DFT results

Formula; Space group; Case; Method; Remark; Surface energy [J/m2]
Y2GeSb; Cmcm; (001) surface, 6.1 Å film; SG4; doubtful: it includes the strain energy of another functional's geometry; 1.25
Hf1 O3 Pb1 (11-20); R-3; 11.3 Å thin film; vdW-DF2; doubtful: it includes the strain energy of another functional's geometry; 0.82